Calculated properties

isolated neutral Si–Ru diatomic system, lowest-lying state found, measured from the free-atom dissociation limit by scalar-relativistic MP2 (remark: not checked against measurements) -> two-body interaction energy at 1.1 Å separation 57.55 eV, two-body interaction energy at 1.2 Å separation 33.54 eV, two-body interaction energy at 1.3 Å separation 18.92 eV, two-body interaction energy at 1.8 Å separation -3.244 eV, two-body interaction energy at 2 Å separation -5.059 eV
the gas-phase dissociative ionization e⁻ + AlH3(NCMe) → AlH3⁺ + MeCN + 2 e⁻, NCMe: acetonitrile by CCSD(T)//ωB97X-D3(BJ) (remark: not checked against measurements) -> E$_{th}$ (thermochemical, 0 K) 11.32 eV